Q: What does r2SCAN give for Cl in place of an interfacial Ru atom in the RuAl(110)/Ti(0001) coincidence cell (area per solute 1.26 nm², surface cell ratio 10:18, relative rotation 5.3°, residual Ti strain -2.2% / -4.2%) (remark: not checked against measurements; an idealized interface, with no sites tried inside the Ti; a lower structure may exist; a lower, rearranged form isn't counted; the conductor would break within itself first)?
A: The free-surface segregation energy from a substitutional site in bulk RuAl (negative if bound) (solute on the Ti fracture surface) is -5.78 eV.

Q: What does r2SCAN give for Ru substituting for Al at the coincidence interface of RuAl(110) with Ti-terminated TiN(111) (one antisite in an interface area of 1.64 nm², surface-cell ratio 13:21, relative rotation 11.3°, mismatch accommodated in TiN (1.7%, -1.2%)) (remark: not checked against measurements; an idealized interface, with no sites tried inside the TiN; the conductor would break within itself first)?
A: The ΔE_seg (free surface) for an antisite atom moving from a bulk RuAl substitutional site onto the RuAl fracture surface, negative if bound is -0.15 eV.

Q: What does r2SCAN give for Al substituting for Ru at the coincidence interface of RuAl(110) with Si-terminated 3C-SiC(111) (one antisite atom per 1.64 nm², matched at 13:20 surface cells, rotated by 16.1°, SiC strained by 0.8% and -1.3%) (remark: not checked against measurements; an idealized interface, with no sites tried inside the SiC; the host has moments that may be an artifact; includes a transfer of charge that parted faces wouldn't have)?
A: The free-surface segregation energy from a substitutional site in bulk RuAl (negative if bound) (antisite atom on the SiC fracture surface) is 0.16 eV.

Q: What does r2SCAN give for P in place of Ru at the RuAl(110) / TaN(0001) (WC-type, Ta-terminated) coincidence interface (solute coverage 1 atom per 1.51 nm², 6:10 coincidence cell, 24.7° rotation, TaN strained 1.6% and -0.5%) (remark: not checked against measurements; an idealized interface, with no sites tried inside the TaN; a lower, rearranged form isn't counted; its electronic state is unsure; the host has moments that may be an artifact; the conductor would break within itself first)?
A: The impurity segregation energy to the cleaved TaN face from substitutional solution in bulk RuAl (negative favours segregation) is -3.14 eV.